When a Pb-on-Zn substitution (PbZn) in ZnInGaO₄ (space group R3m) (ordered model, q = +2, n_def = 1×10²⁰ cm⁻³, without phonon-carrier scattering) is calculated with PBEsol (partly with r2SCAN force constants) + T-matrix and Boltzmann transport (remark: the same calculation in r2SCAN missed its lab check on dopants that give free carriers; the real, disordered material conducts heat much less well), the mean inverse phonon lifetime at 0.5 THz from the defect mass difference alone is 0.030 ns⁻¹, the mean inverse phonon lifetime at 1 THz from the defect mass difference alone is 0.69 ns⁻¹, the mean inverse phonon lifetime at 1.5 THz from the defect mass difference alone is 7.5 ns⁻¹, the mean inverse phonon lifetime at 2 THz from the defect mass difference alone is 110 ns⁻¹, the mean inverse phonon lifetime at 3 THz from the defect mass difference alone is 52 ns⁻¹ and the mean inverse phonon lifetime at 4 THz from the defect mass difference alone is 35 ns⁻¹.
When F on C's site in 3C-SiC (space group F-43m) (charge +2, 1 unpaired electron, no free-carrier scattering, 1e20 defects/cm³) is calculated with HSE06 (partly with r2SCAN force constants) + T-matrix and Boltzmann transport (remark: the same calculation in r2SCAN missed its lab check on dopants that give free carriers; leaves out scattering by the defect's spin or reorientation; from a small supercell, whose images affect the defect strongly; rough, as an atom is too loosely held to be harmonic), the mean inverse phonon lifetime at 2 THz from the defect mass difference alone is 0.0041 ns⁻¹, the mean inverse phonon lifetime at 3 THz from the defect mass difference alone is 0.022 ns⁻¹, the mean inverse phonon lifetime at 4 THz from the defect mass difference alone is 0.075 ns⁻¹, the mean inverse phonon lifetime at 6 THz from the defect mass difference alone is 0.48 ns⁻¹, the mean inverse phonon lifetime at 8 THz from the defect mass difference alone is 2.4 ns⁻¹ and the mean inverse phonon lifetime at 12 THz from the defect mass difference alone is 2.7 ns⁻¹.